Computed values

Task: estimate the r2SCAN+D4 result for nitrogen dioxide (NO₂) [Im3̄, cubic].
Answer: formation energy -0.17 eV/atom

Q: What does r2SCAN give for trirutile cobalt antimonate?
A: The formation energy is -1.51 eV/atom.